First-principles data

r2SCAN+rVV10 run on GaIn2P2As [P-3m1, No. 164], Sn_As, 1 in 4 (remark: doubtful) finished: substitution energy = 0.5 eV
DFT (LDA) run on GaAl6NP6 [Cm], Cd substituting for Al (site 2 of 6), 1 in 18 (remark: doubtful: it includes the strain energy of another functional's geometry) finished: substitution energy = 2.1 eV
MS-B86bl run on CdCaPH [P63mc, No. 186], Lu_Ca, 1 in 8 (remark: doubtful) finished: substitution energy = 1.2 eV
DFT-PBEsol run on AlGa2In4P7 [R3m, No. 160], Mg_In (site 3 of 4), 1 in 12 (remark: doubtful: it relaxed to a cell whose proportions differ from the given one's by over 8%) finished: substitution energy = 0.2 eV
DFT-HSE06 run on HfTa3C3 [R3m], W substituting for Ta (site 3 of 3), 1 in 12 finished: substitution energy = 0.7 eV
DFT-PBEsol run on MoZrCN [P3, No. 143], Sn_Zr (3-fold site), 1 in 9 finished: substitution energy = 2.9 eV
MACE-MPA-0+D3(BJ) (machine-learned potential) run on BiAgBa [P63/mmc, No. 194], La_Ba, 1 in 8 finished: substitution energy = 0.2 eV
DFT-r2SCAN run on Cu2ZnSiSe4 [Pmn21], Fe substituting for Zn, 1 in 4 finished: substitution energy = 1.0 eV
DFT-PBEsol run on Ca2PbBr6, Cl substituting for Br (next to 1 Ca and 2 Pb) in a sheet, 1 in 18 finished: substitution energy = -0.3 eV
HSE06+D3(BJ) run on 4Hb-TaSe2 [P63/mmc, No. 194], Au_Ta (site 2 of 2), 1 in 12 finished: substitution energy = 4.6 eV
PET-MAD-S 1.6 (machine-learned potential) run on TiTaRu2 [Cmmm], Nb substituting for Ti (site 2 of 2), 1 in 6 finished: substitution energy = 1.3 eV
DFT-r2SCAN run on H4MnO2Br2 [C2/m, No. 12], Te_Br, 1 in 8 (remark: not the ground state) finished: substitution energy = 2.5 eV
BLYP run on Al6C3N2 [R-3m, No. 166], F_N, 1 in 8 (remark: doubtful: it includes the strain energy of another functional's geometry) finished: substitution energy = 0.1 eV
DFT (LDA) run on Sn3In [I4/mmm, No. 139], Ag_In, 1 in 9 finished: substitution energy = 0.3 eV
PET-MAD-S 1.6 (machine-learned potential) run on ZrNi2Ge2 [I4/mmm, No. 139], Si_Ge, 1 in 10 finished: substitution energy = -0.7 eV
DFT-HSE06 run on IrCu2O5 [C2/c], S substituting for O (2-fold site), 1 in 30 (remark: doubtful: it includes the strain energy of another functional's geometry) finished: substitution energy = 1.7 eV
r2SCAN+SOC run on TaRuB [Pmma], Hf substituting for Ta (11-fold site), 1 in 12 finished: substitution energy = -0.8 eV
DFT-HSE06 run on pyrite-type GeN2 [Pa-3, No. 205], C_N, 1 in 16 (remark: doubtful: it includes the strain energy of another functional's geometry) finished: substitution energy = 2.0 eV
optB88-vdW run on cristobalite-type GeO2 [P41212, No. 92], Pb_Ge, 1 in 8 (remark: doubtful: it includes the strain energy of another functional's geometry) finished: substitution energy = 3.2 eV
DFT-HSE06 run on La3Ru [Pnma], Cu substituting for Ru, 1 in 8 finished: substitution energy = 0.8 eV
DFT-r2SCAN run on pyroxene-type GaBiO3, Hf_Bi, 1 in 8 (remark: doubtful) finished: substitution energy = -4.6 eV
DFT-HSE06 run on Al7Mg2Ba3 [R-3m, No. 166], Hg_Al (6-fold site), 1 in 28 (remark: doubtful) finished: substitution energy = -0.2 eV
PET-MAD-S 1.6 (machine-learned potential) run on Al3CuNb2 [R-3m, No. 166], Pb_Al, 1 in 12 finished: substitution energy = 2.8 eV
N12 run on TaP [I41md, No. 109], Sc_Ta, 1 in 18 (remark: doubtful) finished: substitution energy = 0.4 eV